DFT results

(11-20)-oriented Ba2AuO2Br surface in R-3m, 4.3 Å thick film / HSE06 hybrid DFT / computed band gap: 3.25 eV